First-principles data

Within r2SCAN+rVV10+SOC, CuLaSb (#109) (constrained to the LaPtSb lattice) is found to have a calculated band gap of 0.00 eV.
Cu8Ru (#139) (constrained to the RuNi8 lattice) was studied in DFT-HSE06, where its calculated band gap equals 0.00 eV.
When InGaO3 (β-Ga2O3 type, C2/m) is measured, the band gap is 3.3 eV (approximate). InGaO3 (Cmc21) was studied in HSE06+D3(BJ), where its calculated band gap equals 3.40 eV.
Within HISS, Mg3Zn3S2Te4 (P3m1) is found to have a calculated band gap of 1.84 eV.
PtRhTa (#194) was studied in DFT-HSE06, where its calculated band gap equals 0.00 eV.
Within DFT-r2SCAN, Mg2SrN2 (#164) is found to have a calculated band gap of 2.42 eV.
Within AM05, CuAu2AsSe4 (I-42m) is found to have a calculated band gap of 0.00 eV.
Na2AcLuS4 (P2/m) (on the lattice of Na2AcLuSe4) was studied in rMS-RPBEl, where its calculated band gap equals 3.08 eV.